Formula; System; Method; Remark; Result
2H-WS2 (P63/mmc) with Ta on 12.5% of the W sites (2.3×10²¹ cm⁻³); bulk layered crystal, periodic array of neutral dopants, at the undoped r2SCAN+rVV10 lattice, site symmetry -6m2; r²SCAN+rVV10; not checked against measurements; "average Ta nearest-neighbor distance 2.430 Å; deviation of the tantalum position from the ideal site 0.00 Å; mean undoped-host bond length at the substitution site 2.409 Å"
2H-MoSe2 (P63/mmc) with Ta on 12.5% of the Mo sites (2.0×10²¹ cm⁻³); bulk layered crystal, periodic array of neutral dopants, at the undoped r2SCAN+rVV10 lattice, site symmetry -6m2; r²SCAN+rVV10; not checked against measurements; "average Ta nearest-neighbor distance 2.554 Å; deviation of the tantalum position from the ideal site 0.00 Å; mean undoped-host bond length at the substitution site 2.530 Å"
SnO2 (tetragonal, P42/mnm) with 3.12% Ta occupancy of the Sn site (8.6×10²⁰ cm⁻³); periodic array of neutral dopants, at the undoped r2SCAN lattice, site symmetry mmm; r2SCAN; not checked against measurements; "average Ta nearest-neighbor distance 1.997 Å; smallest first-neighbour distance around tantalum 1.994 Å; longest bond distance from Ta to its first coordination shell 2.004 Å; deviation of the tantalum position from the ideal site 0.00 Å; mean undoped-host bond length at the substitution site 2.064 Å"